DFT results

crystal & symmetry & case & theory & remark & result \\
\hline
w-GaN:In with In at 41.7% of cation sites & - & stress-free, one quasi-random Ga28In20N48 cell, single domain & r²SCAN & not checked against measurements & piezoelectric coefficient e33 0.95 C m⁻²; piezoelectric coefficient e31 -0.49 C m⁻²; piezoelectric coefficient e15 -0.34 C m⁻²; e31,f -0.78 C m⁻² \\
H-terminated Si(001)-(2×1) except at the reaction site & - & reaction SiH3* → SiH* + H2(g) (elimination from an adsorbed fragment; the group's H leaves with one of its own H atoms) at the two atoms of one dimer (Si-SiH3 and Si-H), 2.36 nm² cell & HSE06-D3(BJ)//r2SCAN+rVV10 & not checked against measurements & net reaction energy to the desorbed, separated products 2.08 eV; energy of reaction to the adsorbed products (desorption not included) 2.00 eV; energy needed to release the adsorbed product into the gas phase 0.08 eV \\
near-interfacial C DB (three back bonds to Si) with added F in a stack of Al2O3 on (0001)-face 4H-SiC & - & 1.1 Å into the 4H-SiC from interface 2, the C face, (000-1), of 4H-SiC against Al2O3 & HSE06 & one site in one model; the passivant also bonds to other atoms & integrated spin density in charge state 0 0.00 Bohr magnetons; nearest-neighbour distance of the F atom (F–C), q = 0 1.484 Å; IAO atomic charge of F for the defect in charge state 0 -0.28 e \\
amorphous InGaZnO4 (cooled at 3 K/ps) & - & Zn atom (bonded to 4 O at 1.97 to 2.07 Å), defect-free, quenched sample 1 & LAK on r2SCAN geometries & such values missed their lab check; a learned potential made the glass & electric quadrupole interaction constant C_Q(⁶⁷Zn) -16.0 MHz \\
C_Si at the Σ3 (111)[1-10] STGB in fluorite-structured NiSi2 & - & one solute atom per 0.88 nm² & RPBE & not checked against measurements & Rice-Wang strengthening energy per solute atom (positive = strengthening, negative = embrittling), solute in its most stable site on either fracture surface -0.70 eV \\
the reaction Ni(CH2CHCH2)Cp(g) + SiH2I2(g) → NiSi(s) + 8/5 CpH(g) + 1/5 H2(g) + 2 HI(g) & - & - & r2SCAN+rVV10//rev-vdW-DF2 & this method missed its lab check, putting depositions too far uphill & ΔEel for the reaction 0.17 eV; Gibbs free energy change at 200 °C for gaseous reactants and products each at 1 bar -1.03 eV; Gibbs free energy change at 300 °C for gaseous reactants and products each at 1 bar -1.24 eV; Gibbs free energy change at 400 °C for gaseous reactants and products each at 1 bar -1.46 eV \\
Y-doped tetragonal (P42/nmc) HfO2 with Y on 6.25% of cation sites and compensating vacancies on 1.56% of O sites & - & clamped to the polar phase's (001) plane at +3% biaxial strain, in its own lowest orientation, one quasi-random Hf30Y2O63 cell & PBEsol & the same calculation in r2SCAN+rVV10 missed its lab check; the tetragonal cell is distorted, and is tetragonal only on average & ⟨ε^S⟩, static relative permittivity 30.2; static permittivity normal to the film at fixed strain, with its fourfold axis in the film's plane 28.6; minimum principal value of the static relative permittivity tensor at fixed strain 18.1; intermediate principal static dielectric constant at constant strain 28.4; highest principal static relative permittivity at constant strain 44.1 \\
gas-phase dissociative ionization e⁻ + AlH2Ph → AlH2⁺ + Ph + 2 e⁻ & - & - & PBE0-D3(BJ)//ωB97X-D3(BJ) & not checked against measurements & thermochemical threshold at 0 K 11.01 eV \\
the gas-phase reaction Ni(EtCp)2 → NiH(EtCp) + cyclo[C(CHCH3)CHCHCHCH] & - & - & ωB97M-V & a bond opens before this saddle, over an unknown barrier & transition-state imaginary frequency, given as a positive number 318 cm⁻¹; stretched C-H bond length in the TS geometry (bond breaking) 1.941 Å; stretched Ni-C bond length in the TS geometry (bond breaking) 2.229 Å; length of the forming Ni-H bond in the transition state 1.527 Å \\
second activated complex in the rupture of the Si–N bond of Si(NH2)3–NHSiH3 (a cluster mimicking silicon nitride) by H2PO4⁻ in aqueous medium & - & 3 further explicit waters, etchant at 1 mol/L, associative path; at this point: H transfer & ωB97M-V/SMD//B3LYP-D4 & - & Wiberg bond order (WBO) of the silicon–nitrogen bond to the leaving group 0.53; charge of the central Si in Knizia's intrinsic atomic orbital scheme 1.71 e; IAO-derived partial atomic charge on the N being displaced -1.08 e \\
gas-phase dissociation SiCl2(OMe2) → SiCl(OMe2) + Cl & - & - & r2SCAN-D4//ωB97X-D3(BJ) & not checked against measurements & bond strength (BDE, 0 K) 4.37 eV \\
the gas-phase dissociative ionization e⁻ + Ag(N2) → Ag⁺ + N2 + 2 e⁻ & - & - & r2SCAN-D4//ωB97X-D3(BJ) & not checked against measurements & thermochemical threshold at 0 K 7.81 eV \\
an isolated pair of neutral Ca and Pb atoms & - & lowest electronic state found & scalar-relativistic r2SCAN & - & ΔE from the lowest to the next-lowest electronic configuration found at R = 1.3 Å 0.67 eV; ΔE from the lowest to the next-lowest electronic configuration found at R = 1.4 Å 0.71 eV; ΔE from the lowest to the next-lowest electronic configuration found at R = 1.5 Å 0.64 eV; ΔE from the lowest to the next-lowest electronic configuration found at R = 1.6 Å 0.53 eV; ΔE from the lowest to the next-lowest electronic configuration found at R = 1.8 Å 0.27 eV; ΔE from the lowest to the next-lowest electronic configuration found at R = 2 Å 0.14 eV \\
wurtzite Al0.67Sc0.33N:Ge with 18.8% cation-site substitution and 6.25% of cation sites vacant for charge compensation & - & stress-free, one quasi-random Al20Sc16Ge9N48 cell, uniform polarization reversal through the layered hexagonal structure & r2SCAN+rVV10 & - & transition-state cell volume normalized per cation site 22.26 Å^3; axial ratio c/a at the transition state 1.262; computed band gap (at the transition state) 2.31 eV \\
monoclinic vanadium(IV) fluoride & P21/c, monoclinic & - & optB88-vdW//rev-vdW-DF2 & not checked against measurements; has imaginary modes; open d shells are described poorly without a U & heat of formation at 298 K from solid vanadium and F2 gas at 1 bar, with harmonic phonons -2.956 eV atom⁻¹ \\
pair of neutral Sc and Pd atoms in vacuum & - & lowest electronic state found, relative to the separate atoms & scalar-relativistic CCSD(T) & not checked against measurements & potential energy of interaction with the atoms 0.3 Å apart 6637.2 eV; potential energy of interaction with the atoms 0.35 Å apart 4452.8 eV; potential energy of interaction with the atoms 0.4 Å apart 3111.7 eV; potential energy of interaction with the atoms 0.45 Å apart 2244.8 eV; potential energy of interaction with the atoms 0.5 Å apart 1658.9 eV; potential energy of interaction with the atoms 0.6 Å apart 956.5 eV \\
gaseous Ir(OAc)3 & - & name: tris(acetato)iridium & binary-encounter-Bethe (BEB) theory on Hartree-Fock orbitals with an ωB97M-V threshold & not checked against measurements; Hartree-Fock's electronic state may differ from DFT's & 70 eV total electron ionisation (EI) cross-section 24.8 Å²; 100 eV total electron ionisation (EI) cross-section 25.3 Å²; 200 eV total electron ionisation (EI) cross-section 21.5 Å²; 500 eV total electron ionisation (EI) cross-section 13.3 Å²; 1000 eV total electron ionisation (EI) cross-section 8.26 Å² \\
SiH2Cl on the Si-terminated (110) surface of Mo5Si3 & - & - & rev-vdW-DF2 & this method missed its lab check; some starts fell apart, so it may be short-lived & formation energy referenced to gas-phase SiH4, HCl and H2 -2.26 eV \\
In2O3 (Ia-3) with Cl on 4.17% of the O sites (1.9×10²¹ cm⁻³) & - & periodic array of neutral dopants, at the undoped r2SCAN lattice, no spin-orbit coupling & TASK on r2SCAN geometries & not checked against measurements & carrier group velocity at the Fermi surface divided by that of the pristine host band, corrected for the array's zone folding 0.99; fraction of spectral weight remaining in the unfolded band at the Fermi surface (FS) 95 %; chlorine admixture in the band at the Fermi energy 1.8 %; band weight on replaced host atom (undoped, at FS) 1.9 % \\
zinc monoxide & - & point defect V_O, charge +1, spin 1/2, about C3v symmetry, nucleus: O with 4 Zn at 1.97 Å, 4.9 Å from the atom with the most spin, mean of 6 alike & r2SCAN on HSE06 geometries & this charge is never the stable one; in a test radical the isotropic part was over 25% off the all-electron value & isotropic part of the ¹⁷O hyperfine tensor -1.55 MHz; anisotropic ¹⁷O hyperfine coupling constant b (A∥ = a + 2b) -0.28 MHz \\
gaseous TiF3(NH3) & - & name: amminetrifluorotitanium & binary-encounter-Bethe (BEB) theory on Hartree-Fock orbitals with an ωB97M-V threshold & not checked against measurements; Hartree-Fock's electronic state may differ from DFT's & 50 eV total electron ionisation (EI) cross-section 6.78 Å²; 70 eV total electron ionisation (EI) cross-section 8.00 Å²; 100 eV total electron ionisation (EI) cross-section 8.56 Å²; 200 eV total electron ionisation (EI) cross-section 7.81 Å²; 500 eV total electron ionisation (EI) cross-section 5.14 Å²; 1000 eV total electron ionisation (EI) cross-section 3.27 Å² \\
Mo(C2H5)F3 adsorbed on Mo(110) & - & - & rev-vdW-DF2 & - & minimum Mo-Mo bond length between adsorbate and surface 2.57 Å; shortest interfacial C–Mo bond, adsorbate C to surface Mo 2.41 Å; shortest interfacial H–Mo bond, adsorbate H to surface Mo 1.98 Å; shortest interfacial F–Mo bond, adsorbate F to surface Mo 2.15 Å; molybdenum–carbon bond length in the adsorbate 2.17 Å; carbon–hydrogen bond length in the adsorbate 1.18 Å \\
cubic LiAg2Al & Fm-3m, cubic & r2SCAN structure & r2SCAN with spin–orbit coupling + Boltzmann transport with a constant relaxation time & the same calculation in r2SCAN missed its lab check on Hall coefficients for a constant mean free path & ordinary Hall coefficient R0 in the weak-field limit at 295 K (negative for electron-like carriers) 0.436 ×10⁻¹⁰ m³/C \\
bare W(110) & - & tetrakis(dimethylamido)hafnium adsorbed on a full inhibitor layer of hexamethyldisilazane (bound by SiMe3(NHSiMe3) → Si2C6H18N* + ½ H2; 2.0 per nm²), 1.48 nm² cell & r2SCAN+rVV10 & not checked against measurements & molecular ΔE_ads (negative for binding) -0.67 eV \\
decomposition of adsorbed C2H5 to adsorbed CH3 and adsorbed CH2 on Hf/N-terminated HfN(100) & - & - & rev-vdW-DF2 & this method missed its lab check; the program warned about an electronic state & intrinsic activation energy of the surface step, from the adsorbed reactant 1.84 eV \\
SiO2 on (110) silicon & - & Si atom (bonded to 2 O at 1.64 to 1.68 Å and 2 Si at 2.35 to 2.37 Å; 2.4 Å from the defect's centre; 0.9 Å into the Si from the interface) at a Si vacancy (charge 0; 1.0 Å into the Si from the interface) in a stack & PBEsol ΔSCF on HSE06 geometries & atoms' shifts narrowly missed their lab check; one small model of the interface; atoms move off their sites; the frozen core made Si's shifts 12% too large in test molecules & change in the same atom's Si 2p binding energy on introducing the defect 0.94 eV; ΔEB^initial(Si 2p) vs. the same atom without the defect 0.68 eV; Si 2p chemical shift due to final-state effects, relative to the same atom in the defect-free system 0.26 eV \\
periodic bulk crystal of ZrF4 & C2/c & etch reaction ZrF4(s) + 4 Hhfac(g) → Zr(hfac)4(g) + 4 HF(g) & ωB97M-V//r2SCAN+rVV10 & only r2SCAN+rVV10 has a lab check's verdict & overall ΔE per removed atom 1.83 eV \\
HfZrO4 & Pc & F on O's site, an ordered alloy, in its lowest form at each charge & HSE06 & not checked against measurements & ΔV_rel (q = -1, EF = EV) 4.7 Å^3; relaxation volume for q = -1, EF at the CBM 3.0 Å^3; strain derivative of the defect formation energy, dE_f/dε, for biaxial tension in the (001) plane, q = -1, EF at the VBM -2 meV/%; slope of defect formation energy vs. tensile strain, uniaxial stress along [100], charge -1, Fermi level at the valence band edge 19 meV/% \\
gallium monoarsenide & - & point defect Mn_Ga, net spin 4 μB at charge 0 and 5 μB at charge -1 & HSE06 & depends on the cell's size; such values missed their lab check & full width at half maximum of the emission band at 0 K for electron capture at charge 0 0.08 eV; emission bandwidth at 0 K for hole capture by a center of charge -1 0.07 eV \\
single Rh adatom on bare CoSi2(111), ending in a Si-Co-Si trilayer & - & - & transition-state theory on RPBE with r2SCAN+rVV10's prefactor & the same calculation in r2SCAN+rVV10 missed its lab check on barriers & surface-diffusion hop rate per path, lowest-barrier direction, 25 °C 1.2e-15 s⁻¹; surface-diffusion hop rate per path, lowest-barrier direction, 100 °C 4.6e-10 s⁻¹; surface-diffusion hop rate per path, lowest-barrier direction, 250 °C 0.0010 s⁻¹; surface-diffusion hop rate per path, lowest-barrier direction, 400 °C 3.5 s⁻¹ \\
hafnon (hafnium(IV) silicate) & - & point defect V_Hf, in its lowest form at each charge & r²SCAN & not checked against measurements & ΔV_rel (q = -2, EF = EV) 6.8 Å^3; relaxation volume for q = -2, EF at the CBM -1.1 Å^3; strain derivative of the defect formation energy, dE_f/dε, for biaxial tension in the (001) plane, q = -2, EF at the VBM -75 meV/%; strain derivative of the defect formation energy for uniaxial stress along [100] (tensile strain positive), charge state -2, EF at the VBM, minimum over defect orientations -94 meV/%; max. dE_f/dε over orientations (uniaxial stress ∥ [100], tensile ε > 0, q = -2, EF = E_VBM) 23 meV/% \\
H interstitial in an amorphous Ga-Zn mixed oxide (Ga:Zn = 2:1 by moles of metal) & - & charge -1, as a hydroxyl whose O is bonded to Ga at 2.00 Å, Ga at 2.14 Å, Zn at 2.15 Å, with the next O 2.01 Å from H & r²SCAN & a learned potential made the glass; this method's wavenumbers just missed their lab check & harmonic O–H stretch wavenumber 3522 cm⁻¹; d(O–H) 0.976 Å; Bader charge of H 0.60 e \\